Simulation summary

* single Cu adatom on the Cu_0.75W_0.25 surface alloy on Cu(100) (alloyed in the top layer only): DFT (PBEsol) (remark: not checked against measurements; a lower route may have been missed; the added element's arrangement is assumed) barrier for exchange with a surface atom 0.491 eV